First-principles data

Na2AgBi [Cmcm, No. 63] | HSE06 | theoretical direct gap E_g^dir 1.02 eV
Sr4Ti5P2O9 [P4/mbm, No. 127], wavelength: 555, thickness: 200 | r2SCAN | lowest of the three principal plasma energies 0.68 eV | intermediate principal plasma energy normalized to the largest 1 | power reflection coefficient at 555 nm 17 % | negative of the ratio of the real to the imaginary part of the permittivity at 555 nm 0.00 | lightness L* 48 | a* value -5
o-LiBH4 | rev-vdW-DF2 | V/N 8 Å3/atom
ReOs [Pmma, No. 51] | r2SCAN | formation energy -0.1 eV/atom
In2TeCl6 [Fm-3m, No. 225] | HSE06 | theoretical direct gap E_g^dir 3.27 eV
BaI2 [Pmn21, No. 31] | DD-RSH-CAM with spin-orbit coupling | theoretical smallest vertical gap relative to the band gap E_g, both from DD-RSH-CAM 0.00 eV
BaLaAgTe3 [Cmcm, No. 63] | r2SCAN | formation energy -1.6 eV/atom
RbNa2Nb3O9 [P6mm, No. 183] | r²SCAN, of the electrons alone, at long wavelengths | Δn 0.220 | refractive index 2.082
Li3Pd4Pb [I4/mmm] | phonons alone in r²SCAN, at 300 K | electron mean free path λ at 300 K (r2SCAN) 19.1 nm
Na2Ba2TeF4 [Cmmm, No. 65] | r²SCAN+rVV10 | total magnetic moment per atom 0.0 μB per atom
KZn2As2 [P-3m1, No. 164] | r²SCAN+rVV10 | spin polarization P of the electric current (P < 0 for minority spin) 0.0 % | square root of the Fermi-surface average of v_F² 4.18 10⁵ m/s | ω_p,min over all directions 1.10 eV | ρ_0λ 23.8 10⁻¹⁶ Ω m² | resistivity times electron mean free path along the axis where the product is smallest 16.9 10⁻¹⁶ Ω m² | highest ρλ among the transport axes 131.5 10⁻¹⁶ Ω m²
alpha-CsPbI3 [Pm-3m] | HSE06 | theoretical VBM–CBM gap 1.9 eV
ScCoP [Pnma, No. 62], non-spin-polarized | r2SCAN | theoretical density 5.53 g/cm3 | cohesive energy 5.17 eV/atom | DOS at the Fermi level 0.747 per eV per atom
Sc2Cd6SnC [R-3m, No. 166], wavelength: 532, thickness: 10 | PBEsol, for the best-conducting or the mean polarisation | ħω_p of the lowest plasmon (most conductive polarisation or polarisation average) 8.80 eV
BaCu2Al [R-3m, No. 166] | r2SCAN | V/N 23 Å3/atom
ThIr2Si2 [I4/mmm] | phonons alone in r²SCAN, at 300 K | electron mean free path λ at 300 K (r2SCAN) 10.4 nm
AgAlS2 [P3m1, No. 156] | r2SCAN | lowest direct bandgap of the r²SCAN bands used as model input 2.40 eV; vs experiment: AgAlS2 (chalcopyrite, I-42d): band gap = 3.13 eV
ScBeAlSi2 [P3m1, No. 156] | r2SCAN | r2SCAN electron-phonon resistivity at 300 K in the lowest-resistivity direction 22.36 μΩ·cm | resistivity ratio of the least conductive to the most conductive direction at the r2SCAN level 1.8 | ρ_ph(77 K) from Ziman's formula with r2SCAN 2.56 μΩ·cm | phonon-limited TCR at 300 K 0.41 % per K | Drude relaxation time at 300 K (r2SCAN) 19.6 fs | unscreened plasma frequency ω_p from the r²SCAN functional 3.08 eV
Ag3O [P-31m, No. 162] | PBEsol | electrical resistivity anisotropy ratio (max/min) 1.73 | ρ_el-ph (T = 300 K, lowest-resistivity direction) 26.45 μΩ·cm | ρ(300 K) for 8 nm × 8 nm wire 62.5 μΩ·cm
Tl3CuI4 [I-43m] | HSE06 | theoretical VBM–CBM gap 2.3 eV
kappa-Al2O3 | r²SCAN, of the electrons alone, at long wavelengths | refractive index 1.740 | Δn 0.010; vs experiment: Al2O3 (corundum, R-3c): refractive index = 1.76 (average value), size of the birefringence = 0.008 (ruby and sapphire varieties)
ZnSiSbAs [I212121] | r²SCAN+rVV10 | theoretical direct gap E_g^dir 0.68 eV
Zr2Se3S [R-3m, No. 166] | r²SCAN with independent particles and r²SCAN's gap | ε_∞ (IPA) 11.21 | difference in optical absorption threshold between polarizations 0.23 eV
Ba5H2O2I4 [Cmcm], gap: G0W0, wavelength: 355, thickness: 500 | r²SCAN+rVV10 with independent particles and G0W0's gap, at long wavelengths | long-wavelength refractive index (IPA) 1.91 | zero-frequency birefringence at the independent-particle level 0.016
LiSbP2O7 [P21, No. 4] | r2SCAN | optical dielectric constant calculated with r2SCAN 2.84
Na3NiGe3 [Cmcm, No. 63] | r²SCAN+rVV10 | theoretical density 3.73 g/cm3 | E_hull (compound itself excluded from the hull) 41 meV atom⁻¹ | cohesive energy 3.10 eV/atom | DOS at the Fermi level 0.22 per eV per atom
Na2GeS3 [Pnma, No. 62], gap: HSE06, wavelength: 589, thickness: 500 | r2SCAN | theoretical Kane energy at the minimum direct band gap 0.02 eV
HfNb2C3 [P-3m1], wavelength: 633, thickness: 10 | PBEsol, from the optical spectrum | ω_p,intra 5.50 eV
BaMg2Si2 [I4/mmm] | r2SCAN | intrinsic resistivity at 300 K 65 μΩ·cm
NaH [Fm-3m] | r2SCAN | total magnetic moment per atom 0.0 μB per atom
Pb2(BO3)I [P321, No. 150] | r²SCAN+rVV10 | theoretical density 6.41 g/cm3 | E_hull (compound itself excluded from the hull) -10 meV atom⁻¹ | cohesive energy 4.94 eV/atom
Mg2WRe2O12 [Pbcn, No. 60] | HSE06 | theoretical VBM–CBM gap 4.6 eV